First-principles data

Compound; Symmetry; Functional; Result
NiMo2Si2; P4/mbm, No. 127; PET-OMat-S (machine-learned potential); "shear modulus (VRH average) 95.83 GPa; VRH Young's modulus 250.2 GPa; second-order elastic constant C11 293.8 GPa; second-order elastic constant C12 160.0 GPa; second-order elastic constant C13 170.0 GPa; second-order elastic constant C33 348.0 GPa"
AlBiSe3; R3m, No. 160; PET-OMAD-S+D3(BJ) (machine-learned potential); "shear modulus (VRH average) 25.75 GPa; VRH Young's modulus 66.32 GPa; second-order elastic constant C11 94.62 GPa; second-order elastic constant C12 40.00 GPa; second-order elastic constant C13 31.58 GPa; second-order elastic constant C33 76.84 GPa"
Ta2AsP3; P1, No. 1; DFT (PBEsol); "shear modulus (VRH average) 115.1 GPa; VRH Young's modulus 281.1 GPa; maximum zone-centre phonon frequency ω_max of the modelled cell 397.6 cm-1; enthalpy of mixing ΔH_mix from the C2/m end members TaAs2 and TaP2 10.22 meV/atom; Poisson's ratio (Voigt–Reuss–Hill average) 0.221; polycrystalline longitudinal sound velocity 5.948 km s⁻¹"
Cs4H4TeSSe2; Cm; DFT (PBEsol); "shear modulus (VRH average) 3.59 GPa; VRH Young's modulus 9.54 GPa; maximum zone-centre phonon frequency ω_max of the modelled cell 2517 cm-1; Poisson's ratio (Voigt–Reuss–Hill average) 0.328; polycrystalline longitudinal sound velocity 1.980 km s⁻¹; shear sound speed (polycrystalline) 1.001 km s⁻¹"
HgZn3SSe2Te; Pmm2, No. 25; Stillinger-Weber (force field); "shear modulus (VRH average) 30.09 GPa; VRH Young's modulus 79.28 GPa; maximum zone-centre phonon frequency ω_max of the modelled cell 416.6 cm-1; enthalpy of mixing ΔH_mix from the Pmm2 end members Hg4SSe2Te and Zn4SSe2Te 7.941 meV/atom; Poisson's ratio (Voigt–Reuss–Hill average) 0.317; polycrystalline longitudinal sound velocity 4.337 km s⁻¹"
InAlLa6C2; Fm-3m, No. 225; SevenNet-0 (machine-learned potential); "shear modulus (VRH average) 20.34 GPa; VRH Young's modulus 54.60 GPa; maximum zone-centre phonon frequency ω_max of the modelled cell 337.3 cm-1; Poisson's ratio (Voigt–Reuss–Hill average) 0.342; polycrystalline longitudinal sound velocity 3.821 km s⁻¹; shear sound speed (polycrystalline) 1.871 km s⁻¹"
CuSiPS; R3m, No. 160; DFT (PBEsol); "shear modulus (VRH average) 46.76 GPa; VRH Young's modulus 121.4 GPa; second-order elastic constant C11 166.9 GPa; second-order elastic constant C12 70.02 GPa; second-order elastic constant C13 60.02 GPa; second-order elastic constant C33 186.3 GPa"
GaAl3As2PSb; Cm; PET-OMat-S (machine-learned potential); "shear modulus (VRH average) 36.77 GPa; VRH Young's modulus 92.25 GPa; maximum zone-centre phonon frequency ω_max of the modelled cell 373.3 cm-1; enthalpy of mixing ΔH_mix from the R3m end members GaAl3P3Sb and GaAl3As3Sb 2.762 meV/atom; Poisson's ratio (Voigt–Reuss–Hill average) 0.254; empirically predicted hardness HV 5.553 GPa"
HfTiZr4N6; P3m1, No. 156; SevenNet-0 (machine-learned potential); "shear modulus (VRH average) 104.4 GPa; VRH Young's modulus 276.9 GPa; second-order elastic constant C11 400.9 GPa; second-order elastic constant C12 192.6 GPa; second-order elastic constant C13 212.4 GPa; second-order elastic constant C33 355.7 GPa"
chalcopyrite silver aluminum diselenide; I-42d, No. 122; r2SCAN meta-GGA; "shear modulus (VRH average) 17.73 GPa; VRH Young's modulus 48.40 GPa; second-order elastic constant C11 78.93 GPa; second-order elastic constant C12 51.37 GPa; second-order elastic constant C13 51.97 GPa; second-order elastic constant C33 69.89 GPa"
HfGe2TiO8; Cmmm, No. 65; PET-OMAD-S (machine-learned potential); "shear modulus (VRH average) 112.5 GPa; VRH Young's modulus 288.4 GPa; Poisson's ratio (Voigt–Reuss–Hill average) 0.282; polycrystalline longitudinal sound velocity 7.466 km s⁻¹; shear sound speed (polycrystalline) 4.114 km s⁻¹; ΘD (elastic) 625.4 K"
SnNaAs; P63mc, No. 186; PET-MAD-S 1.6+D3(BJ) (machine-learned potential); "shear modulus (VRH average) 21.73 GPa; VRH Young's modulus 53.37 GPa; second-order elastic constant C11 75.61 GPa; second-order elastic constant C12 18.50 GPa; second-order elastic constant C13 20.88 GPa; second-order elastic constant C33 37.47 GPa"
IrRh2P3I5Cl; Cm; MACE-MPA-0+D3(BJ) (machine-learned potential); "shear modulus (VRH average) 18.39 GPa; VRH Young's modulus 48.43 GPa; maximum zone-centre phonon frequency ω_max of the modelled cell 329.8 cm-1; enthalpy of mixing ΔH_mix from the P31m end members Rh3P3I5Cl and Ir3P3I5Cl 2.586 meV/atom; Poisson's ratio (Voigt–Reuss–Hill average) 0.317"
AlGa4Sb2As3; Cm; DFT (PBEsol); "shear modulus (VRH average) 36.87 GPa; VRH Young's modulus 92.18 GPa; maximum zone-centre phonon frequency ω_max of the modelled cell 347.6 cm-1; enthalpy of mixing ΔH_mix from the Cm end members Al5Sb2As3 and Ga5Sb2As3 -2.005 meV/atom; Poisson's ratio (Voigt–Reuss–Hill average) 0.250; empirically predicted hardness HV 5.567 GPa"
Cu3Al3Se4S2; Cm; DFT (PBEsol); "shear modulus (VRH average) 22.97 GPa; VRH Young's modulus 62.27 GPa; maximum zone-centre phonon frequency ω_max of the modelled cell 483.1 cm-1; enthalpy of mixing ΔH_mix from the P3m1 end members CuAlSe2 and CuAlS2 2.071 meV/atom; Poisson's ratio (Voigt–Reuss–Hill average) 0.356; polycrystalline longitudinal sound velocity 4.811 km s⁻¹"
BiNaK2; P63/mmc, No. 194; DFT (PBEsol); "shear modulus (VRH average) 8.84 GPa; VRH Young's modulus 21.80 GPa; second-order elastic constant C11 28.50 GPa; second-order elastic constant C12 8.96 GPa; second-order elastic constant C13 5.81 GPa; second-order elastic constant C33 25.05 GPa"